Simulation summary

We ran r²SCAN on F8 Pd2 Y1 (C2/m) and found that its elastic modulus c46 is 2.5 GPa.
When Cs1 Li1 S2 Zn1 (I-4m2) is calculated with r²SCAN, the B/G ratio is 1.48, the longitudinal sound velocity is 4.06 km/s, the shear-wave speed cs is 2.42 km/s, the Debye sound velocity vD is 2.68 km/s, the Debye temperature TD is 280 K and the minimum lattice contribution to the thermal conductivity is 0.61 W/m·K.
We ran r²SCAN on Au1 La1 S3 Sr1 (Cmcm) and found that its conduction-band density-of-states effective mass is 0.32 mₑ, its NC (300 K) is 4.5e+18 cm^-3, its CB1–CB2 separation is 0.31 eV, its hole effective mass is 1.3 mₑ, its DOS effective mass m*_DOS (holes) is 1.5 mₑ and its hole effective density of states (Nv) at 300 K is 4.8e+19 cm^-3.
When Sc6NiAl2 (P-62m) is calculated with r²SCAN, the lightness (L*) is 74, the CIELAB a* (+ red, − green) is -1, the b* value is 4 and the chroma in the CIE L*a*b* colour space is 4.